Computed values

cubic PdAgZn2 (110) (space group Fm-3m), 4.3 Å thick layer
functional: HISS
remark: doubtful: it includes the strain energy of another functional's geometry
surface formation energy: 1.00 J/m²

monoclinic YO2 (010) (space group C2/m), 7.4 Å thick layer
functional: DFT-PBEsol
surface formation energy: 1.38 J/m²

CoPtZn2 (space group Fm-3m), (110) surface, 8.3 Å film
functional: hybrid DFT (HSE06)
remark: doubtful: it includes the strain energy of another functional's geometry
surface formation energy: -0.13 J/m²

monoclinic Sr2UCu2S5 (010) (space group C2/m), 3.9 Å thick layer
functional: DFT-PBEsol
surface formation energy: 0.71 J/m²

orthorhombic ordered GaP0.6Sb0.4 (100) (space group Imm2), 8.1 Å thick layer
functional: DFT (r2SCAN)
surface formation energy: 0.65 J/m²

Ba3SiCl2 (space group Immm), (100) surface, 11.7 Å film
functional: mBEEF
remark: doubtful: it includes the strain energy of another functional's geometry
surface formation energy: 0.57 J/m²

monoclinic GeTe2 (001) (space group C2/c), 14.4 Å thick layer
functional: DFT (r2SCAN)
surface formation energy: 0.41 J/m²

monoclinic AgGaOS (001) (space group P2_1/c), 5.8 Å thick layer
functional: DFT-PBEsol
surface formation energy: 0.48 J/m²

cubic MgYPdAg (110) (space group F-43m), 7.2 Å thick layer
functional: DFT-PBEsol
surface formation energy: 1.06 J/m²

orthorhombic ScZr2Co (100) (space group Pnma), 12.3 Å thick layer
functional: DFT-PBEsol
surface formation energy: 1.92 J/m²

Au2Ag3Zn6 (space group C2/m), (100) surface, 12.5 Å film
functional: SevenNet-l3i5 (machine-learned potential)
surface formation energy: 0.61 J/m²

rhombohedral RuCo6 (10-11) (space group R-3), 8.3 Å thick layer
functional: r2SCAN+rVV10
remark: doubtful: it includes the strain energy of another functional's geometry
surface formation energy: 3.02 J/m²

orthorhombic W4Mo4Cr (010) (space group Fmmm), 9.3 Å thick layer
functional: MACE-MPA-0 (machine-learned potential)
surface formation energy: 3.40 J/m²

CeIr2Ge2 (space group P4/nmm), (100) surface, 4.2 Å film
functional: DFT (r2SCAN)
remark: doubtful: it includes the strain energy of another functional's geometry
surface formation energy: 1.42 J/m²

orthorhombic V5Ru6Zn (010) (space group Cmmm), 18.9 Å thick layer
functional: DFT (r2SCAN)
surface formation energy: 2.84 J/m²

hexagonal Pd6SnSb2 (10-10) (space group P-62m), 12.9 Å thick layer
functional: WC
remark: doubtful: it includes the strain energy of another functional's geometry
surface formation energy: 1.25 J/m²

monoclinic Sr2Mn2SnO8 (110) (space group C2/m), 15.5 Å thick layer
functional: DFT (r2SCAN)
surface formation energy: 0.89 J/m²

orthorhombic CsK2Au2 (100) (space group Cmc2_1), 5.1 Å thick layer
functional: HSE12s
remark: doubtful: it includes the strain energy of another functional's geometry
surface formation energy: 0.12 J/m²

tetragonal Pb3SnS2Se2 (110) (space group P4/mmm), 14.9 Å thick layer
functional: DFT (LDA)
remark: doubtful: it includes the strain energy of another functional's geometry
surface formation energy: 0.40 J/m²

tetragonal Rb4IrO4 (100) (space group I4/m), 4.1 Å thick layer
functional: HISS
remark: not the ground state; doubtful: it includes the strain energy of another functional's geometry
surface formation energy: 0.43 J/m²

YbPt2B (space group P6222), (11-20) surface, 8.9 Å film
functional: DFT-PBEsol
surface formation energy: 1.85 J/m²

ZrGa2Al3 (space group C2/c), (001) surface, 3.9 Å film
functional: DFT (LDA)
remark: doubtful: it includes the strain energy of another functional's geometry
surface formation energy: 1.29 J/m²

Cd2SnO4 (space group C2/m), (010) surface, 8.2 Å film
functional: DFT-PBEsol
surface formation energy: 0.99 J/m²

hexagonal CrRu3 (10-10) (space group P6_3/mmc), 11.5 Å thick layer
functional: DFT-PBEsol
surface formation energy: 2.87 J/m²